Q: What does transition-state theory with Eckart tunneling on ωB97M-V//ωB97X-D3(BJ) give for the vapor-phase ligand metathesis of MoOF4 with Al(C2H5)3 giving MoO(C2H5)F3 and Al(C2H5)2F (remark: not checked against measurements; overstated, as the saddle lies below the reactants)?
A: The log10 rate constant (cm3 molecule-1 s-1, 100 °C, high-P limit) is -9.6, the log10 rate constant (cm3 molecule-1 s-1, 200 °C, high-P limit) is -9.6, the log10 rate constant (cm3 molecule-1 s-1, 300 °C, high-P limit) is -10.2 and the log10 rate constant (cm3 molecule-1 s-1, 400 °C, high-P limit) is -10.8.

Task: estimate the transition-state theory with Eckart tunneling on PW6B95-D3(BJ)//ωB97X-D3(BJ) result for the homogeneous gas-phase protolytic reaction between Mo(CH3O)Cl3 and CH3OH producing Mo(CH3O)2Cl2 and HCl (remark: the same calculation in ωB97M-V missed its lab check on rates; overstated, as the saddle lies below the reactants).
Answer: log10 rate constant (cm3 molecule-1 s-1, 100 °C, high-P limit) -14.3, log10 rate constant (cm3 molecule-1 s-1, 200 °C, high-P limit) -14.4, log10 rate constant (cm3 molecule-1 s-1, 300 °C, high-P limit) -14.4 and log10 rate constant (cm3 molecule-1 s-1, 400 °C, high-P limit) -14.4

Q: What does transition-state theory with Eckart tunneling on PBE0-D3(BJ)//ωB97X-D3(BJ) give for gas-phase oxidative addition of SiH2Cl2 at Ir(hfac)(CO)2 to form Ir(SiH2Cl)(hfac)Cl(CO)2 (hfac: hexafluoroacetylacetonate) (remark: the same calculation in ωB97M-V missed its lab check on rates; may be far slower at low pressure)?
A: The log10 rate constant (cm3 molecule-1 s-1, 100 °C, high-P limit) is -27.2, the log10 rate constant (cm3 molecule-1 s-1, 200 °C, high-P limit) is -24.7, the log10 rate constant (cm3 molecule-1 s-1, 300 °C, high-P limit) is -23.0 and the log10 rate constant (cm3 molecule-1 s-1, 400 °C, high-P limit) is -21.8.

Q: What does transition-state theory with Eckart tunneling on PBE0-D3(BJ)//ωB97X-D3(BJ) give for the gas-phase protolysis ScCp2Cl + CH3OH → Sc(CH3O)CpCl + CpH (remark: the same calculation in ωB97M-V missed its lab check on rates)?
A: The log10 rate constant (cm3 molecule-1 s-1, 100 °C, high-P limit) is -18.6, the log10 rate constant (cm3 molecule-1 s-1, 200 °C, high-P limit) is -17.9, the log10 rate constant (cm3 molecule-1 s-1, 300 °C, high-P limit) is -17.3 and the log10 rate constant (cm3 molecule-1 s-1, 400 °C, high-P limit) is -16.9.

Q: What does transition-state theory with Eckart tunneling on PW6B95-D3(BJ)//ωB97X-D3(BJ) give for the gas-phase protolysis HfCl3I + HI → HfCl2I2 + HCl (remark: the same calculation in ωB97M-V missed its lab check on rates)?
A: The log10 rate constant (cm3 molecule-1 s-1, 100 °C, high-P limit) is -18.1, the log10 rate constant (cm3 molecule-1 s-1, 200 °C, high-P limit) is -17.1, the log10 rate constant (cm3 molecule-1 s-1, 300 °C, high-P limit) is -16.3 and the log10 rate constant (cm3 molecule-1 s-1, 400 °C, high-P limit) is -15.8.

Q: What does transition-state theory with Eckart tunneling on r2SCAN-D4//ωB97X-D3(BJ) give for the gas-phase ligand exchange TaH3(CH3O)2 + SiH4 → TaH4(CH3O) + SiH3OCH3 (remark: not checked against measurements; in ωB97M-V at 300 °C it's limited by the products' separation, so only an upper bound)?
A: The log10 rate constant (cm3 molecule-1 s-1, 100 °C, high-P limit) is -26.0, the log10 rate constant (cm3 molecule-1 s-1, 200 °C, high-P limit) is -22.0, the log10 rate constant (cm3 molecule-1 s-1, 300 °C, high-P limit) is -19.5 and the log10 rate constant (cm3 molecule-1 s-1, 400 °C, high-P limit) is -18.1.

Q: What does transition-state theory with Eckart tunneling on r2SCAN-D4//ωB97X-D3(BJ) give for the gas-phase oxidative addition Mo(EtCp)2 + H2 → MoH2(EtCp)2 (remark: the same calculation in ωB97M-V missed its lab check on rates; needs a change of spin, so may be far slower; may be far slower at low pressure; a path in another spin may be far faster)?
A: The log10 of the high-pressure rate constant k_∞ (cm³ molecule⁻¹ s⁻¹) on the triplet potential energy surface at T = 100 °C is -19.2, the log10 of the high-pressure rate constant k_∞ (cm³ molecule⁻¹ s⁻¹) on the triplet potential energy surface at T = 200 °C is -17.5, the log10 of the high-pressure rate constant k_∞ (cm³ molecule⁻¹ s⁻¹) on the triplet potential energy surface at T = 300 °C is -16.4 and the log10 of the high-pressure rate constant k_∞ (cm³ molecule⁻¹ s⁻¹) on the triplet potential energy surface at T = 400 °C is -15.6.

Task: estimate the transition-state theory with Eckart tunneling on r2SCAN-D4//ωB97X-D3(BJ) result for the gas-phase oxidative addition Rh(EtCp)(CO) + H2O → RhH(EtCp)(OH)(CO) (remark: the same calculation in ωB97M-V missed its lab check on rates; may be far slower at low pressure).
Answer: log10 rate constant (cm3 molecule-1 s-1, 100 °C, high-P limit) -12.4, log10 rate constant (cm3 molecule-1 s-1, 200 °C, high-P limit) -12.8, log10 rate constant (cm3 molecule-1 s-1, 300 °C, high-P limit) -12.9 and log10 rate constant (cm3 molecule-1 s-1, 400 °C, high-P limit) -13.0

Q: What does transition-state theory with Eckart tunneling on PW6B95-D3(BJ)//ωB97X-D3(BJ) give for the gas-phase ligand exchange Sn(N(CH3)2)4 + Al(CH3)3 → Sn(N(CH3)2)3(CH3) + Al(N(CH3)2)(CH3)2 (remark: not checked against measurements; overstated, as the saddle lies below the reactants)?
A: The log10 rate constant (cm3 molecule-1 s-1, 100 °C, high-P limit) is -9.6, the log10 rate constant (cm3 molecule-1 s-1, 200 °C, high-P limit) is -10.0, the log10 rate constant (cm3 molecule-1 s-1, 300 °C, high-P limit) is -10.8 and the log10 rate constant (cm3 molecule-1 s-1, 400 °C, high-P limit) is -11.4.

Task: estimate the transition-state theory with Eckart tunneling on PW6B95-D3(BJ)//ωB97X-D3(BJ) result for the gas-phase formation of Hf(SiCl3)F3 and HF from HfF4 and SiHCl3 by silylation (remark: not checked against measurements).
Answer: log10 rate constant (cm3 molecule-1 s-1, 100 °C, high-P limit) -41.2, log10 rate constant (cm3 molecule-1 s-1, 200 °C, high-P limit) -35.5, log10 rate constant (cm3 molecule-1 s-1, 300 °C, high-P limit) -31.7 and log10 rate constant (cm3 molecule-1 s-1, 400 °C, high-P limit) -29.1

Task: estimate the transition-state theory with Eckart tunneling on ωB97M-V//ωB97X-D3(BJ) result for the gas-phase reaction HfCp2Cl2 + Si(NH2)4 → Hf(NH2)CpCl2 + Si(NH2)3(cyclo[CHCHCHCHCH]) (second reactant: a molecular model of an amino group; surface modeled: silicon nitride) (remark: not checked against measurements; another of the model's groups binds in the highest saddle, which may lie too low).
Answer: log10 rate constant (cm3 molecule-1 s-1, 100 °C, high-P limit) -32.9, log10 rate constant (cm3 molecule-1 s-1, 200 °C, high-P limit) -29.6, log10 rate constant (cm3 molecule-1 s-1, 300 °C, high-P limit) -27.4 and log10 rate constant (cm3 molecule-1 s-1, 400 °C, high-P limit) -25.8

Q: What does transition-state theory with Eckart tunneling on r2SCAN-D4//ωB97X-D3(BJ) give for the gas-phase insertion MoH2(EtCp)2 + SiF2 → MoH(SiHF2)(EtCp)2 (remark: the same calculation in ωB97M-V missed its lab check on rates; part of the path wasn't followed, so the barrier may be higher; may be far slower at low pressure)?
A: The log10 rate constant (cm3 molecule-1 s-1, 100 °C, high-P limit) is -15.4, the log10 rate constant (cm3 molecule-1 s-1, 200 °C, high-P limit) is -15.3, the log10 rate constant (cm3 molecule-1 s-1, 300 °C, high-P limit) is -15.2 and the log10 rate constant (cm3 molecule-1 s-1, 400 °C, high-P limit) is -15.1.

Task: estimate the transition-state theory with Eckart tunneling on r2SCAN-D4//ωB97X-D3(BJ) result for the homogeneous gas-phase protolytic reaction between Mo(CH3O)2F4 and CH3OH producing Mo(CH3O)3F3 and HF (remark: the same calculation in ωB97M-V missed its lab check on rates).
Answer: log10 rate constant (cm3 molecule-1 s-1, 100 °C, high-P limit) -19.7, log10 rate constant (cm3 molecule-1 s-1, 200 °C, high-P limit) -18.7, log10 rate constant (cm3 molecule-1 s-1, 300 °C, high-P limit) -18.1 and log10 rate constant (cm3 molecule-1 s-1, 400 °C, high-P limit) -17.6

Q: What does transition-state theory with Eckart tunneling on PW6B95-D3(BJ)//ωB97X-D3(BJ) give for the gas-phase formation of CH3N(CH3)SiH2SiCl3 and SiHCl3 from SiH3N(CH3)2 and Si2Cl6 by silylation (remark: not checked against measurements)?
A: The log10 rate constant (cm3 molecule-1 s-1, 100 °C, high-P limit) is -41.8, the log10 rate constant (cm3 molecule-1 s-1, 200 °C, high-P limit) is -36.3, the log10 rate constant (cm3 molecule-1 s-1, 300 °C, high-P limit) is -32.6 and the log10 rate constant (cm3 molecule-1 s-1, 400 °C, high-P limit) is -30.0.

Task: estimate the transition-state theory with Eckart tunneling on ωB97M-V//ωB97X-D3(BJ) result for the vapor-phase ligand metathesis of Mo(CH2CHCH2)4 with AlH3 giving MoH(CH2CHCH2)3 and AlH2(CH2CHCH2) (remark: not checked against measurements; a lower saddle may exist; one step's saddle wasn't found in DFT; the pair may be trapped as a complex).
Answer: log10 rate constant (cm3 molecule-1 s-1, 100 °C, high-P limit) -16.7, log10 rate constant (cm3 molecule-1 s-1, 200 °C, high-P limit) -15.9, log10 rate constant (cm3 molecule-1 s-1, 300 °C, high-P limit) -15.3 and log10 rate constant (cm3 molecule-1 s-1, 400 °C, high-P limit) -14.9

Task: estimate the transition-state theory with Eckart tunneling on ωB97M-V//ωB97X-D3(BJ) result for the gas-phase reaction Mo(N(CH3)2)4 + Si(NH2)4 → Mo(NHSi(NH2)3)(N(CH3)2)3 + HN(CH3)2 (second reactant: a molecular model of an amino group; surface modeled: silicon nitride) (remark: not checked against measurements; another of the model's groups binds in the highest saddle, which may lie too low).
Answer: log10 rate constant (cm3 molecule-1 s-1, 100 °C, high-P limit) -20.1, log10 rate constant (cm3 molecule-1 s-1, 200 °C, high-P limit) -19.3, log10 rate constant (cm3 molecule-1 s-1, 300 °C, high-P limit) -18.7 and log10 rate constant (cm3 molecule-1 s-1, 400 °C, high-P limit) -18.3

Task: estimate the transition-state theory with Eckart tunneling on PBE0-D3(BJ)//ωB97X-D3(BJ) result for the gas-phase oxidative addition RuCl4 + HI → RuHCl4I (remark: the same calculation in ωB97M-V missed its lab check on rates; a ground state's spin is unsure; spin-contaminated; needs a change of spin, so may be far slower; a far lower saddle may exist; may be far slower at low pressure; a path in another spin may be far faster).
Answer: log10 of the high-pressure rate constant k_∞ (cm³ molecule⁻¹ s⁻¹) on the triplet potential energy surface at T = 100 °C -27.9, log10 of the high-pressure rate constant k_∞ (cm³ molecule⁻¹ s⁻¹) on the triplet potential energy surface at T = 200 °C -24.6, log10 of the high-pressure rate constant k_∞ (cm³ molecule⁻¹ s⁻¹) on the triplet potential energy surface at T = 300 °C -22.4 and log10 of the high-pressure rate constant k_∞ (cm³ molecule⁻¹ s⁻¹) on the triplet potential energy surface at T = 400 °C -20.8

Q: What does transition-state theory with Eckart tunneling on PBE0-D3(BJ)//ωB97X-D3(BJ) (ωB97X-V for some structures) give for the vapor-phase ligand metathesis of NiCl2 with SiH2Cl2 giving NiHCl and SiHCl3 (remark: not checked against measurements)?
A: The log10 rate constant (cm3 molecule-1 s-1, 100 °C, high-P limit) is -18.8, the log10 rate constant (cm3 molecule-1 s-1, 200 °C, high-P limit) is -17.7, the log10 rate constant (cm3 molecule-1 s-1, 300 °C, high-P limit) is -17.0 and the log10 rate constant (cm3 molecule-1 s-1, 400 °C, high-P limit) is -16.5.

Task: estimate the transition-state theory with Eckart tunneling on ωB97M-V//ωB97X-D3(BJ) result for the gas-phase silylation ScCp2Cl + Si2H6 → Sc(SiH3)Cp2 + SiH3Cl (remark: not checked against measurements).
Answer: log10 rate constant (cm3 molecule-1 s-1, 100 °C, high-P limit) -30.9, log10 rate constant (cm3 molecule-1 s-1, 200 °C, high-P limit) -27.8, log10 rate constant (cm3 molecule-1 s-1, 300 °C, high-P limit) -25.7 and log10 rate constant (cm3 molecule-1 s-1, 400 °C, high-P limit) -24.2

Q: What does transition-state theory with Eckart tunneling on r2SCAN-D4//ωB97X-D3(BJ) give for the homogeneous gas-phase protolytic reaction between SiH2Cl2 and CH3CH2OH producing SiHCl2OCH2CH3 and H2 (remark: the same calculation in ωB97M-V missed its lab check on rates)?
A: The log10 rate constant (cm3 molecule-1 s-1, 100 °C, high-P limit) is -27.4, the log10 rate constant (cm3 molecule-1 s-1, 200 °C, high-P limit) is -24.9, the log10 rate constant (cm3 molecule-1 s-1, 300 °C, high-P limit) is -23.2 and the log10 rate constant (cm3 molecule-1 s-1, 400 °C, high-P limit) is -21.9.

Task: estimate the transition-state theory with Eckart tunneling on PW6B95-D3(BJ)//ωB97X-D3(BJ) result for the addition MoO2Cl2(g) + HBr(g) → MoO(OH)BrCl2(g) (remark: not checked against measurements; may be far slower at low pressure).
Answer: log10 rate constant (cm3 molecule-1 s-1, 100 °C, high-P limit) -21.4, log10 rate constant (cm3 molecule-1 s-1, 200 °C, high-P limit) -19.8, log10 rate constant (cm3 molecule-1 s-1, 300 °C, high-P limit) -18.7 and log10 rate constant (cm3 molecule-1 s-1, 400 °C, high-P limit) -17.8

Q: What does transition-state theory with Eckart tunneling on ωB97M-V//ωB97X-D3(BJ) give for the vapor-phase ligand metathesis of RhCl3 with GeH4 giving RhHCl2 and GeH3Cl (remark: not checked against measurements; in ωB97M-V at 300 °C it's limited by collisions, so only an upper bound; a ground state's spin is unsure; needs a change of spin, so may be far slower; another path, which needs no crossing of spins, may set the rate; overstated, as the saddle lies below the reactants)?
A: The log10 of the high-pressure rate constant k_∞ (cm³ molecule⁻¹ s⁻¹) on the triplet potential energy surface at T = 100 °C is -9.5, the log10 of the high-pressure rate constant k_∞ (cm³ molecule⁻¹ s⁻¹) on the triplet potential energy surface at T = 200 °C is -9.5, the log10 of the high-pressure rate constant k_∞ (cm³ molecule⁻¹ s⁻¹) on the triplet potential energy surface at T = 300 °C is -9.6 and the log10 of the high-pressure rate constant k_∞ (cm³ molecule⁻¹ s⁻¹) on the triplet potential energy surface at T = 400 °C is -9.8.

Task: estimate the transition-state theory with Eckart tunneling on CCSD(T)//ωB97X-D3(BJ) result for the homogeneous gas-phase protolytic reaction between In(CH3)2Cl and HCl producing In(CH3)Cl2 and CH4 (remark: the same calculation in ωB97M-V missed its lab check on rates; its basis overbinds saddles with such heavy atoms, so the barrier is probably too low).
Answer: log10 rate constant (cm3 molecule-1 s-1, 100 °C, high-P limit) -18.5, log10 rate constant (cm3 molecule-1 s-1, 200 °C, high-P limit) -17.3, log10 rate constant (cm3 molecule-1 s-1, 300 °C, high-P limit) -16.5 and log10 rate constant (cm3 molecule-1 s-1, 400 °C, high-P limit) -16.0

Task: estimate the transition-state theory with Eckart tunneling on PBE0-D3(BJ)//ωB97X-D3(BJ) result for the gas-phase protolysis Pt(CH3)2CpF + HF → Pt(CH3)CpF2 + CH4 (remark: the same calculation in ωB97M-V missed its lab check on rates; part of the path wasn't followed, so the barrier may be higher).
Answer: log10 rate constant (cm3 molecule-1 s-1, 100 °C, high-P limit) -33.2, log10 rate constant (cm3 molecule-1 s-1, 200 °C, high-P limit) -28.9, log10 rate constant (cm3 molecule-1 s-1, 300 °C, high-P limit) -26.1 and log10 rate constant (cm3 molecule-1 s-1, 400 °C, high-P limit) -24.1

Q: What does transition-state theory with Eckart tunneling on ωB97M-V//ωB97X-D3(BJ) give for the gas-phase addition WO2Cl2 + SiH3N(CH3)2 → WO(N(CH3)2)(SiH3O)Cl2 (remark: not checked against measurements; overstated, as the saddle lies below the reactants; may be far slower at low pressure)?
A: The log10 rate constant (cm3 molecule-1 s-1, 100 °C, high-P limit) is -15.0, the log10 rate constant (cm3 molecule-1 s-1, 200 °C, high-P limit) is -15.3, the log10 rate constant (cm3 molecule-1 s-1, 300 °C, high-P limit) is -15.5 and the log10 rate constant (cm3 molecule-1 s-1, 400 °C, high-P limit) is -15.6.

Q: What does transition-state theory with Eckart tunneling on PW6B95-D3(BJ)//ωB97X-D3(BJ) give for the vapor-phase ligand metathesis of HfI4 with SiH2Cl2 giving HfHI3 and SiHCl2I (remark: not checked against measurements)?
A: The log10 rate constant (cm3 molecule-1 s-1, 100 °C, high-P limit) is -26.9, the log10 rate constant (cm3 molecule-1 s-1, 200 °C, high-P limit) is -24.4, the log10 rate constant (cm3 molecule-1 s-1, 300 °C, high-P limit) is -22.7 and the log10 rate constant (cm3 molecule-1 s-1, 400 °C, high-P limit) is -21.5.

Task: estimate the transition-state theory with Eckart tunneling on PBE0-D3(BJ)//ωB97X-D3(BJ) result for Sb(N(CH3)2)3 + NH2 → Sb(CH3NCH2)(N(CH3)2)2 + NH3 in the gas phase.
Answer: log10 rate constant (cm3 molecule-1 s-1, 100 °C, high-P limit) -12.6, log10 rate constant (cm3 molecule-1 s-1, 200 °C, high-P limit) -12.7, log10 rate constant (cm3 molecule-1 s-1, 300 °C, high-P limit) -12.7 and log10 rate constant (cm3 molecule-1 s-1, 400 °C, high-P limit) -12.7

Q: What does transition-state theory with Eckart tunneling on ωB97M-V//ωB97X-D3(BJ) give for the protolysis of cyclopentadienyl(nitrosyl)nickel by HCl in the gas phase, giving NiCl(NO) and cyclopentadiene (remark: this method missed its lab check on rates; spin-contaminated; part of the path wasn't followed, so the barrier may be higher; a lower saddle may exist)?
A: The log10 rate constant (cm3 molecule-1 s-1, 100 °C, high-P limit) is -22.8, the log10 rate constant (cm3 molecule-1 s-1, 200 °C, high-P limit) is -20.4, the log10 rate constant (cm3 molecule-1 s-1, 300 °C, high-P limit) is -18.8 and the log10 rate constant (cm3 molecule-1 s-1, 400 °C, high-P limit) is -17.7.

Q: What does transition-state theory with Eckart tunneling on PW6B95-D3(BJ)//ωB97X-D3(BJ) give for the gas-phase protolysis TaH2Cp2I + HI → TaHCp2I2 + H2 (remark: the same calculation in ωB97M-V missed its lab check on rates)?
A: The log10 rate constant (cm3 molecule-1 s-1, 100 °C, high-P limit) is -15.9, the log10 rate constant (cm3 molecule-1 s-1, 200 °C, high-P limit) is -15.3, the log10 rate constant (cm3 molecule-1 s-1, 300 °C, high-P limit) is -14.8 and the log10 rate constant (cm3 molecule-1 s-1, 400 °C, high-P limit) is -14.5.

Q: What does transition-state theory with Eckart tunneling on PW6B95-D3(BJ)//ωB97X-D3(BJ) give for the vapor-phase ligand metathesis of TiF4 with In(CH3)3 giving Ti(CH3)F3 and In(CH3)2F (remark: not checked against measurements; a lower saddle may exist; overstated, as the saddle lies below the reactants)?
A: The log10 rate constant (cm3 molecule-1 s-1, 100 °C, high-P limit) is -17.8, the log10 rate constant (cm3 molecule-1 s-1, 200 °C, high-P limit) is -16.0, the log10 rate constant (cm3 molecule-1 s-1, 300 °C, high-P limit) is -15.5 and the log10 rate constant (cm3 molecule-1 s-1, 400 °C, high-P limit) is -15.3.

Q: What does transition-state theory with Eckart tunneling on PW6B95-D3(BJ)//ωB97X-D3(BJ) give for the gas-phase oxidative addition Pt(CH3)2(CO)2 + CH3CH2I → Pt(C2H5)(CH3)2I(CO)2 (remark: the same calculation in ωB97M-V missed its lab check on rates; may be far slower at low pressure; backside and radical paths weren't searched)?
A: The log10 rate constant (cm3 molecule-1 s-1, 100 °C, high-P limit) is -42.2, the log10 rate constant (cm3 molecule-1 s-1, 200 °C, high-P limit) is -36.5, the log10 rate constant (cm3 molecule-1 s-1, 300 °C, high-P limit) is -32.7 and the log10 rate constant (cm3 molecule-1 s-1, 400 °C, high-P limit) is -30.1.

Q: What does transition-state theory with Eckart tunneling on PW6B95-D3(BJ)//ωB97X-D3(BJ) give for the homogeneous gas-phase protolytic reaction between WCl5F and HF producing WCl4F2 and HCl (remark: the same calculation in ωB97M-V missed its lab check on rates)?
A: The log10 rate constant (cm3 molecule-1 s-1, 100 °C, high-P limit) is -24.4, the log10 rate constant (cm3 molecule-1 s-1, 200 °C, high-P limit) is -22.1, the log10 rate constant (cm3 molecule-1 s-1, 300 °C, high-P limit) is -20.5 and the log10 rate constant (cm3 molecule-1 s-1, 400 °C, high-P limit) is -19.4.